tetragonal InPd2Hf(110) surface (P4/mmm), 9.5 Å film by PBEsol -> work function 4.27 eV
monoclinic AuAgS2(010) surface (C2/m), 3.6 Å film by r2SCAN+SOC -> N(E) within ~0.2 eV of EF 0.655 states/eV per atom
tetragonal FeLuNO (P4/mmm) by PBEsol -> stiffness matrix element C12 106.3 GPa, stiffness matrix element C13 90.94 GPa, stiffness matrix element C33 462.1 GPa, stiffness matrix element C44 96.54 GPa, highest spin magnetic moment among all atomic sites 3.349 μB, Poisson's ratio (Voigt–Reuss–Hill average) 0.247
tetragonal PdTa(100) surface (P4/nmm), 8.2 Å film by r2SCAN -> surface energy γ 2.70 J/m²
tetragonal NbF4 (I4/mmm), 2D sheet, 3 layers by rVV10 (remark: doubtful: the average over energy may be far from the value at the Fermi level itself, and can even change the other way) -> N(E) within ~0.2 eV of EF 0.601 states/eV per atom
tetragonal Sn2Mg6Ba (P4/mmm), neutral Sn-on-Mg antisite defect (14-fold site), 36-atom cell by PBEsol -> N(E) within ~0.4 eV of EF 0.353 states/eV per atom
triclinic CrSr2BaF8 (P-1) by r2SCAN -> total magnetic moment per atom 0.33 μ_B/atom
MgZn2-type Ni2U(10-10) surface, 4.2 Å film by PBEsol -> work function 3.67 eV
Cu4Co, (0001) surface slab, about 10 Å thick ({111} on the underlying cubic axes), with Ag for the outermost Cu by PBEsol -> total magnetic moment per atom 0.30 μ_B/atom
rhombohedral Ga6PdPtBa2(11-20) surface (R-3m), 13.1 Å film by optPBE-vdW (remark: doubtful: the cells may differ in a second way, such as a distortion that only some of them made, so their differences needn't come from the stated change) -> N(E) within ~0.2 eV of EF 0.374 states/eV per atom
hexagonal Al3Ir2La (P6/mmm) by r2SCAN -> lattice parameter a 5.528 Å, lattice parameter c 4.095 Å
KLiCrO4 (I-4), (100) surface, 5.5 Å film by r2SCAN+rVV10 -> surface energy γ 0.23 J/m²
BaCoSi (P4/nmm), neutral Ba vacancy, 24-atom cell, from the pure elements by r2SCAN (remark: doubtful) -> defect formation enthalpy ΔHf 2.25 eV
orthorhombic AlGa2Ru3(100) surface (Cmmm), 8.4 Å film by AM05 (remark: doubtful: it includes the strain energy of another functional's geometry) -> surface energy γ 2.26 J/m²
tetragonal CuNi2Co(110) surface (P4/mmm), 3.5 Å film by HSE12s (remark: doubtful: the cells may be in different spin or electronic states, so their differences needn't come from the stated change) -> total magnetic moment per atom 1.04 μ_B/atom
trigonal WTiCN (P3), vanadium incorporated on the Ti sublattice (site 3 of 3), 1 in 9 by PET-OMAD-S (machine-learned potential) -> energy of substitution 0.71 eV
LaTl5S4 (C2/m) by PBEsol -> polycrystalline shear wave velocity 1.266 km/s, Debye temperature from elastic constants 136.7 K
tetragonal CaSrSb(100) surface (I4/mmm), 9.7 Å film by r2SCAN -> E_vac − E_CBM 2.48 eV
tetragonal GaIn4NAs4(100) surface (I-4), 4.5 Å film by HSE06 -> theoretical bandgap 0.72 eV
orthorhombic Pt3Zr2Si4(110) surface (Cmce), 10.1 Å film by HSE06 -> theoretical bandgap 0.00 eV
rhombohedral Zn2Cd2KAs3 (R-3m) by HSE06 -> enthalpy of formation -0.36 eV atom⁻¹
tetragonal AuNiPt4(110) surface (P4/mmm), 7.8 Å film by HSE06 -> theoretical bandgap 0.00 eV
MnZn2N3 (Cmc21), (100) surface, 14.1 Å film by HSE06 (remark: not the ground state) -> highest spin magnetic moment among all atomic sites 1.978 μB
orthorhombic ordered LaP0.2As0.8(100) surface (Immm), 6.5 Å film by PBEsol -> surface energy γ 1.31 J/m²
tetragonal Pd3ScMg2 (P4/mmm), neutral interstitial H, 24-atom cell by r2SCAN -> N(E) within ~0.4 eV of EF 0.410 states/eV per atom
TiNb2Ru3 (P-3m1), (10-10) surface, 3.8 Å film by HISS (remark: doubtful) -> N(E) within ~0.2 eV of EF 0.629 states/eV per atom
IrO2 (Pa-3) by PBEsol -> N(E) within ~0.4 eV of EF 0.610 states/eV per atom
V8Sn (I4/mmm) by PBEsol -> enthalpy of formation -0.03 eV atom⁻¹
monoclinic HgCu2SiS3Te (Cm), Sb incorporated on the Si sublattice, 1 in 4 by PBEsol -> energy of substitution 1.68 eV
monoclinic RhNiCo2W2 (C2) by BEEF-vdW (remark: doubtful: it includes the strain energy of another functional's geometry) -> enthalpy of formation 0.02 eV atom⁻¹
PuOBr (P4/nmm) by HSE06 (remark: doubtful) -> theoretical bandgap 1.61 eV
trigonal ordered Cd0.75Hg0.25Te (P3m1), neutral vacancy on the Cd sublattice (site 3 of 3), 32-atom cell by PBEsol -> theoretical maximum gap around the Fermi energy 0.272 eV, theoretical E_gap (HOMO-LUMO) 0.000 eV; vs experiment: Cd0.75Hg0.25Te (alloy, F-43m): optical gap 1.15 eV (film, electrodeposited as x = 0.72, annealed at 300 C with Hg loss, optical absorption)